First-principles data

Zn2ScLa [Fm-3m, cubic] | DFT (PBEsol) | cell volume per atom: 21.8 Å3/atom
Sc2Hf2BiSb [I4mm] | HSE06 hybrid DFT | softest optical mode frequency at q = 0 (negative if unstable): 75.30 1/cm
BaMgAl3 [I-4m2], +2% uniaxial strain along [100], other dimensions held | HSE06 hybrid DFT | softest optical mode frequency at q = 0 (negative if unstable): 107.3 1/cm
ZnMgBa [P4/nmm, tetragonal], same cell size and shape as BaMgAu | r2SCAN meta-GGA (remark: doubtful) | phonon-induced electrical resistivity in the c direction at 300 K: 133.8 micro-ohm cm
Mo3Ti [Immm, orthorhombic] | HSE12s | electronic density of states near the Fermi level (within about 0.4 eV): 0.688 states/eV per atom
cadmium metatitanate [R3c, rhombohedral], same cell size and shape as MgTiO3 | DFT (PBEsol) | static dielectric constant κ: 43.5; vs experiment: unstrained CdTiO3 (phase not stated): static permittivity = 200 (293 K)
Cu2YMg [Fm-3m, cubic] | HSE06 hybrid DFT | softest optical mode frequency at q = 0 (negative if unstable): 74.43 1/cm
HgPtS2 [P3m1, trigonal] | HSE06 hybrid DFT (remark: doubtful: it relaxed to a cell whose proportions differ from the given one's by over 8%) | computed band gap: 0.82 eV
AuInSSe [I212121] | DFT (PBEsol) | cell volume per atom: 25.2 Å3/atom
TaNbCN [P31m, trigonal] | HSE06 hybrid DFT | electronic density of states near the Fermi level (within about 0.4 eV): 0.264 states/eV per atom
W2Ta2Se6TeS [Cm, monoclinic] | r2SCAN+rVV10 (remark: doubtful: it includes the strain energy of another functional's geometry) | ΔE_mix vs. Pm TaWSe3Te and Pm TaWSe3S: -0.071 meV per atom
bismuth orthoniobate [P2/c, monoclinic] | DFT (PBEsol) | computed band gap: 2.23 eV; vs experiment: BiNbO4 (phase not stated): band gap = 2.6 eV
rock-salt BaO [Fm-3m], -2.4% biaxial strain in the (001) plane | r2SCAN meta-GGA | computed lowest direct band-gap energy E_dir: 2.140 eV; vs experiment: unstrained BaO (NaCl type, Fm-3m): smallest direct gap = 3.98 eV (single crystal, 2 K, direct gap at X point)
Ba2SiS2Se2 [P21/m, monoclinic] | DFT (PBEsol) | cell volume per atom: 27.6 Å3/atom
bismuth metasilicate [Cmc21, orthorhombic], (100) plane strained biaxially by -1% | DFT (PBEsol) | computed band gap: 2.81 eV
Ba4Tl3InBi2As2 [Cm] | DFT (PBEsol) | bulk elastic modulus: 32 GPa
Au5ZrSb [P4/mmm, tetragonal], same cell size and shape as ZrPt5Sb | r2SCAN+SOC | electronic density of states near the Fermi level (within about 0.2 eV): 0.436 states/eV per atom
ScY2P [R-3m] | MACE-MPA-0 (machine-learned potential) | cell volume per atom: 27.6 Å3/atom
AuAgNa2Te2 [P-6m2, hexagonal] | MACE-MPA-0 (machine-learned potential) | enthalpy of formation: -0.55 eV/atom
InRb2Br5 [P4/mmm, tetragonal] | HSE06 hybrid DFT | enthalpy of formation: -1.49 eV/atom
AgPtEuGe2 [I-4m2, tetragonal] | HSE06 hybrid DFT (remark: not the ground state) | shear sound speed (polycrystalline): 1.953 km/s | θD from elastic constants: 238.7 K
BiIn2LiS2 [I-4m2, tetragonal] | PET-OMat-S (machine-learned potential) | second-order elastic constant C44: 18.39 GPa | Hill-averaged Poisson ratio: 0.326 | longitudinal acoustic velocity (polycrystalline average): 3.075 km/s | shear sound speed (polycrystalline): 1.561 km/s | θD from elastic constants: 170.8 K
AlIn4Sb3P2 [Cm, monoclinic] | DFT (PBEsol) (remark: without LO-TO splitting) | top zone-centre optical mode: 403 1/cm
zinc tin antimonide [I-42d, tetragonal], -2% strain applied along the [110] axis | r2SCAN meta-GGA (remark: without LO-TO splitting) | top zone-centre optical mode: 204 1/cm
PbSrNa2Br6 [R3, rhombohedral] | r2SCAN meta-GGA | cell volume per atom: 33.6 Å3/atom
PbRhTiLi [F-43m, cubic], P = 5 GPa | HSE06 hybrid DFT | computed band gap: 1.58 eV
GeAs4STe6 [P-3m1] | HSE03 | computed band gap: 0.43 eV
Zn2RuLa3 [P4/mmm, tetragonal], (001) plane strained biaxially by -1.6% | OFR2 | cell volume per atom: 24.0 Å3/atom
aluminum monophosphide [P42/mnm, tetragonal], +1.5% strain applied along the [001] axis | evGW@r2SCAN | computed band gap: 2.61 eV; vs experiment: unstrained AlP (zincblende, F-43m): band gap = 2.45 eV (298 K, indirect)
PtRuO4 [Cmmm, orthorhombic], (001) plane strained biaxially by -1.2% | HISS (remark: doubtful: the run may have ended in a false, metastable or unconverged electronic or spin state; without LO-TO splitting) | top zone-centre optical mode: 863 1/cm
Ca4GeAs [P4/mmm, tetragonal] | DFT (PBEsol) | bulk elastic modulus: 41 GPa
AuAg3La2Si4 [C222, orthorhombic], P = 3 GPa | r2SCAN meta-GGA | softest optical mode frequency at q = 0 (negative if unstable): 75.83 1/cm